Simulation summary

According to PBE, GaAlTeO6 [P-421m] has a lattice parameter a of 4.567 angstrom, a c-axis lattice parameter of 8.974 angstrom, a D_calc of 5.682 g/cm³ and a ⟨d_NN⟩ of 1.933 angstrom.
At the MACE-MPA-0 (machine-learned potential) level, MoCr₃Si₄ [R3] (remark: without LO-TO splitting) shows a top zone-centre optical mode of 418 cm⁻¹.
According to PBE, cubic lutetium dihydride (+1% biaxial strain in the (111) plane, other dimensions held) has a lowest zone-center optical phonon frequency (negative if imaginary) of 921.1 cm⁻¹.
At the PET-MAD-S 1.6 (machine-learned potential) level, Al₅C₃P [P6₃mc] shows a lowest zone-center optical phonon frequency (negative if imaginary) of 54.76 cm⁻¹.
According to MS2, HfTiZr₂O₈ [P1̄] (+3% biaxial strain in the (001) plane) has a calculated E_gap of 2.74 eV.
At the r²SCAN level, Al₂Cu [P4/mmm] (remark: doubtful: it includes the strain energy of another functional's geometry) shows a total energy with respect to the I4/mcm structure of 117.3 meV per atom.
According to PET-MAD-S 1.6 (machine-learned potential), Y₂In₃AlN₆ [Cm] has a formation enthalpy of -0.78 eV/atom.
At the GW (G₀W₀@PBE) level, ZrO2 [P42/nmc] shows a calculated E_gap of 5.52 eV. Experimentally, it has a band gap of 5.8 eV (tetragonal).